Computed values

Compound  Symmetry  Theory  Remark  Computed extent of unoccupied surface states into the band gap [eV]  Computed extent of occupied surface states into the band gap [eV]  Computed portion of the bandgap spanned by surface states [eV]
ZnGaPS  Pmm2  a search for surface states (r²SCAN+rVV10)  -  0.00  0.00  0.00
cubic In3AlP4  P-43m  a search for surface states (r²SCAN+rVV10)  -  0.21  0.01  0.22
monoclinic HgCd2Te3  Cc  a search for surface states (r²SCAN+rVV10)  may differ on a face or cut of like energy  0.00  0.00  0.00
cubic GeAs4Se8  F-43m  a search for surface states (r²SCAN+rVV10)  may differ on a face or cut of like energy  0.00  0.14  0.14
Ga2SiSe  I-42d  a search for surface states (r²SCAN)  -  0.25  0.02  0.27
orthorhombic Cd4Te3S  Pmm2  a search for surface states (r²SCAN+rVV10)  may differ on a face or cut of like energy  0.00  0.00  0.00
CuZn2AlSe4  I-42m  a search for surface states (r²SCAN)  may differ on a face or cut of like energy  0.00  0.00  0.00
MgZn3O4  Cm  a search for surface states (r²SCAN)  -  0.00  0.20  0.20
CaTaO2N  Pmc21  a search for surface states (r²SCAN)  -  0.00  0.00  0.00
Cu2GaAlSeS3  P1  a search for surface states (r²SCAN)  may differ on a face or cut of like energy  0.00  0.00  0.00
T2-MgAl2C2  P-3m1  a search for surface states (r²SCAN)  -  0.06  0.00  0.06
Sr2(O2)F2  C2/m  a search for surface states (r²SCAN)  may differ on a face or cut of like energy  0.15  0.00  0.15
orthorhombic PbErCuSe3  Pnma  a search for surface states (r²SCAN)  4f levels left out  0.33  0.20  0.52
rhombohedral TlBiO3  R3c  a search for surface states (r²SCAN)  may differ on a face or cut of like energy; a learned potential puts a cut that couldn't be used 0.19 J/m² lower  0.12  0.07  0.19
orthorhombic Zn2TaN3  Cmc21  a search for surface states (r²SCAN)  -  0.09  0.07  0.16
chalcopyrite CuAlSe2  I-42d  a search for surface states (r²SCAN)  may differ on a face or cut of like energy  0.00  0.00  0.00
monoclinic AgZnInTe3  Cm  a search for surface states (r²SCAN)  may differ on a face or cut of like energy; a narrow gap among heavy atoms, without spin-orbit coupling  0.00  0.00  0.00
chalcopyrite MgSnAs2  I-42d  a search for surface states (r²SCAN)  may differ on a face or cut of like energy  0.00  0.00  0.00
trigonal Sr3Al3Ge2SbO14  P321  a search for surface states (r²SCAN)  -  0.00  1.20  1.20
tetragonal In2GeSe  I-42d  a search for surface states (r²SCAN)  -  0.00  0.06  0.06
SrTa2O6  Pnma  a search for surface states (r²SCAN)  -  0.00  0.50  0.50
Ba3Sn2O7  I4/mmm  a search for surface states (r²SCAN)  -  0.00  0.11  0.11
tetragonal MgCdGe2P4  I-4  a search for surface states (r²SCAN)  may differ on a face or cut of like energy  0.70  0.00  0.70
beta-NaFeO2-type ZnGeN2  -  a search for surface states (r²SCAN)  may differ on a face or cut of like energy  0.08  0.18  0.26